Computed values

When Fm-3m BaF2(111) on Pmna PdP2O6(210) is calculated with r2SCAN+rVV10, the W_sep is 1.13 J/m², the shortest nearest-neighbour distance across the interface is 1.98 Å and the potential step due to the interface dipole is -1.86 eV. We ran r2SCAN+rVV10 on germanium monosulfide (100) deposited on magnesium orthosilicate (100) and found that its W_sep is 0.500 J/m², its shortest nearest-neighbour distance across the interface is 2.30 Å and its potential step due to the interface dipole is 0.451 eV. When vanadium pentoxide (001) deposited on magnesium orthosilicate (101) is calculated with r2SCAN+rVV10, the W_sep is 0.657 J/m², the shortest nearest-neighbour distance across the interface is 1.96 Å and the potential step due to the interface dipole is 1.79 eV. We ran r2SCAN+rVV10 on tungsten diselenide (0001) deposited on SrNiF6 (11-20) and found that its W_sep is 0.418 J/m², its shortest nearest-neighbour distance across the interface is 2.87 Å and its potential step due to the interface dipole is -2.28 eV. We ran r2SCAN+rVV10 on hexagonal molybdenum ditelluride (0001) deposited on titanium dioxide (100) [P4_2/mnm], lattice match 2 and found that its W_sep is 0.301 J/m², its shortest nearest-neighbour distance across the interface is 3.30 Å and its potential step due to the interface dipole is -0.614 eV. When lanthanum oxytelluride (103) deposited on lutetium oxide (110) is calculated with r2SCAN+rVV10, the W_sep is 1.09 J/m², the shortest nearest-neighbour distance across the interface is 2.19 Å and the potential step due to the interface dipole is 0.642 eV. When Fm-3m Pt(100) on P-6m2 NbN(10-10), fit 3 is calculated with r2SCAN+rVV10, the W_sep is 2.85 J/m², the shortest nearest-neighbour distance across the interface is 2.03 Å and the Φ(Pt) − Φ(NbN) is 0.316 eV. We ran r2SCAN+rVV10 on gallium phosphide (111)B deposited on lead iodide (0001) [4H polytype] and found that its W_sep is 0.225 J/m², its shortest nearest-neighbour distance across the interface is 2.89 Å and its potential step due to the interface dipole is 0.817 eV. When chromium aluminum carbide (0001) deposited on pentatungsten trisilicide (110) is calculated with r2SCAN+rVV10, the W_sep is 5.69 J/m², the shortest nearest-neighbour distance across the interface is 2.49 Å and the Φ(Cr2AlC) − Φ(W5Si3) is 0.0671 eV. When V3Sb (110) deposited on copper (110), lattice match 3 is calculated with r2SCAN+rVV10, the W_sep is 4.21 J/m², the shortest nearest-neighbour distance across the interface is 2.30 Å and the Φ(V3Sb) − Φ(Cu) is -0.694 eV. When Ta2Se3 (10-1) deposited on ZnPdF6 (01-12) is calculated with r2SCAN+rVV10 (remark: this method failed a lab check: work of separation), the W_sep is 0.915 J/m². When SrMg2As2 (10-11) deposited on silver indium sulfide (110) is calculated with r2SCAN+rVV10, the W_sep is 0.705 J/m², the shortest nearest-neighbour distance across the interface is 2.39 Å and the potential step due to the interface dipole is -1.65 eV. We ran r2SCAN+rVV10 on CaIn2P2 (10-10) deposited on Ba3P4 (010) and found that its W_sep is 0.518 J/m², its shortest nearest-neighbour distance across the interface is 2.60 Å and its potential step due to the interface dipole is 0.741 eV. We ran r2SCAN+rVV10 on F-43m ScNiSb(100) on C2/m Ga2O3(100) and found that its W_sep is 0.946 J/m², its shortest nearest-neighbour distance across the interface is 1.94 Å and its potential step due to the interface dipole is -0.555 eV. When titanium trisulfide (101) deposited on bismuth oxyselenide (101), lattice match 2 is calculated with r2SCAN+rVV10, the W_sep is 0.308 J/m², the shortest nearest-neighbour distance across the interface is 3.02 Å and the potential step due to the interface dipole is 0.473 eV. When tungsten disulfide (0001) deposited on silicon (110), lattice match 2 is calculated with r2SCAN+rVV10, the W_sep is 0.246 J/m², the shortest nearest-neighbour distance across the interface is 3.04 Å and the potential step due to the interface dipole is -0.129 eV.